DFT results

We ran r2SCAN on ThIrSb (F-43m) and found that its calculated density is 11.86 g cm⁻³, its decomposition energy ΔEd (compound minus competing phases) is -49 meV atom⁻¹ and its atomization energy per atom is 6.26 eV atom⁻¹. We ran r2SCAN on LiBeSi3N5 (Cm) and found that its formation energy from the elements is -1.27 eV atom⁻¹.